First-principles data

Within rSCAN, MgPt6Cu [Fm-3m, cubic] is found to have a V/N of 14.8 A^3/atom.

Within GGA-PBEsol, Ga2S2Te [I41md, tetragonal] is found to have a V/N of 25.2 A^3/atom.